First-principles data

Task: estimate the r2SCAN with spin–orbit coupling result for Ga4As3P (No. 215).
Answer: intrinsic carrier density at 900 K 1.4e+16 cm^-3

Task: estimate the r2SCAN with spin–orbit coupling result for LiMoS2 (No. 2) (remark: The undoped crystal's own electrons and holes change the coefficient by 10 μV/K or more up to 10¹⁹ per cm³ at 900 K, and the second set's often at heavier doping and lower temperature too. Those values hang on the gap, and on giving electrons and holes the same relaxation time. r2SCAN usually makes a gap too narrow. HSE06 gives these bands a gap of 1.59 eV).
Answer: intrinsic carrier density at 600 K 1.1e+16 cm^-3 and intrinsic carrier density at 900 K 8.8e+17 cm^-3

Q: What does r2SCAN with spin–orbit coupling give for Hf2SeS3 (No. 164) (remark: The undoped crystal's own electrons and holes change the coefficient by 10 μV/K or more up to 10¹⁸ per cm³ at 900 K, and the second set's often at heavier doping and lower temperature too. Those values hang on the gap, and on giving electrons and holes the same relaxation time. r2SCAN usually makes a gap too narrow. HSE06 gives these bands a gap of 1.44 eV)?
A: The intrinsic carrier density at 600 K is 5.4e+15 cm^-3 and the intrinsic carrier density at 900 K is 3e+17 cm^-3.

Q: What does r2SCAN with spin–orbit coupling give for As2SeS2 (No. 166) (remark: The undoped crystal's own electrons and holes change the coefficient by 10 μV/K or more up to 10¹⁹ per cm³ at 900 K, and the second set's often at heavier doping and lower temperature too. Those values hang on the gap, and on giving electrons and holes the same relaxation time. r2SCAN usually makes a gap too narrow. HSE06 gives these bands a gap of 1.16 eV)?
A: The intrinsic carrier density at 600 K is 3.9e+16 cm^-3 and the intrinsic carrier density at 900 K is 1.3e+18 cm^-3.

Task: estimate the HSE06 with spin–orbit coupling result for YInS2 (No. 160).
Answer: intrinsic carrier density at 900 K 1.1e+16 cm^-3

Q: What does r2SCAN with spin–orbit coupling give for iridium(IV) selenide (No. 62) (remark: The undoped crystal's own electrons and holes change the coefficient by 10 μV/K or more up to 10²¹ per cm³ at 300 K, up to 10²¹ at 600 K and up to 10²¹ at 900 K, and the second set's often at heavier doping and lower temperature too. Those values hang on the overlap, and on giving electrons and holes the same relaxation time. r2SCAN can close a real gap. HSE06 gives these bands no gap)?
A: The intrinsic carrier density at room temperature is 5.2e+20 cm^-3, the intrinsic carrier density at 600 K is 6.9e+20 cm^-3 and the intrinsic carrier density at 900 K is 9.2e+20 cm^-3.

Q: What does r2SCAN with spin–orbit coupling give for Li2IrGa (No. 216) (remark: The undoped crystal's own electrons and holes change the coefficient by 10 μV/K or more up to 10²¹ per cm³ at 300 K, up to 10²¹ at 600 K and up to 10²¹ at 900 K, and the second set's often at heavier doping and lower temperature too. Those values, of which some even have their sign reversed, hang on the overlap, and on giving electrons and holes the same relaxation time. HSE06 gives these bands no gap)?
A: The intrinsic carrier density at room temperature is 8.7e+21 cm^-3, the intrinsic carrier density at 600 K is 8.7e+21 cm^-3 and the intrinsic carrier density at 900 K is 8.8e+21 cm^-3.

Task: estimate the r2SCAN with spin–orbit coupling result for diyttrium trisulfide (No. 62) (remark: The undoped crystal's own electrons and holes change the coefficient by 10 μV/K or more up to 10¹⁸ per cm³ at 900 K, and the second set's often at heavier doping and lower temperature too. Those values hang on the gap, and on giving electrons and holes the same relaxation time. r2SCAN usually makes a gap too narrow. HSE06 gives these bands a gap of 1.44 eV).
Answer: intrinsic carrier density at 600 K 3.3e+15 cm^-3 and intrinsic carrier density at 900 K 1.7e+17 cm^-3

Task: estimate the r2SCAN with spin–orbit coupling result for Rb2Hg2PdCl8 (C2/m) (remark: The holes are so heavy that they may hop rather than move in bands, which the calculation assumes).
Answer: intrinsic carrier density at 900 K 1e+16 cm^-3

Task: estimate the HSE06 with spin–orbit coupling result for AgInZrS4 (No. 74).
Answer: intrinsic carrier density at 900 K 1.4e+16 cm^-3

Task: estimate the r2SCAN with spin–orbit coupling result for CdZn3O4 (No. 31) (remark: The undoped crystal's own electrons and holes change the coefficient by 10 μV/K or more up to 10¹⁹ per cm³ at 900 K, and the second set's often at heavier doping and lower temperature too. Those values, of which some even have their sign reversed, hang on the gap, and on giving electrons and holes the same relaxation time. r2SCAN usually makes a gap too narrow. HSE06 gives these bands a gap of 1.98 eV).
Answer: intrinsic carrier density at 600 K 2.1e+16 cm^-3 and intrinsic carrier density at 900 K 5.3e+17 cm^-3

Task: estimate the HSE06 with spin–orbit coupling result for cubic trisodium antimonide.
Answer: intrinsic carrier density at 600 K 2.7e+15 cm^-3 and intrinsic carrier density at 900 K 1.6e+17 cm^-3

Task: estimate the HSE06 result for LiTbGe (No. 189).
Answer: intrinsic carrier density at room temperature 2.5e+19 cm^-3, intrinsic carrier density at 600 K 5.2e+19 cm^-3 and intrinsic carrier density at 900 K 9.4e+19 cm^-3

Task: estimate the HSE06 with spin–orbit coupling result for Ag5(PO4)Te (No. 129).
Answer: intrinsic carrier density at 900 K 1.3e+16 cm^-3

Task: estimate the HSE06 with spin–orbit coupling result for Ba2BiAlO6 (No. 225).
Answer: intrinsic carrier density at 900 K 5.2e+16 cm^-3

Q: What does HSE06 with spin–orbit coupling give for In2TeSe2 (No. 12)?
A: The intrinsic carrier density at 600 K is 6.8e+15 cm^-3 and the intrinsic carrier density at 900 K is 3.1e+17 cm^-3.